First-principles data

Within DFT-PBEsol, CaAgZnSi2 [I-4m2] is found to have an incompressibility of 84 GPa.